A 2D slab of Bi<sub>5</sub>SbTe<sub>9</sub> (+1% biaxial strain in its plane) was studied in r2SCAN+rVV10, where its CBM depth below vacuum equals 4.45 eV.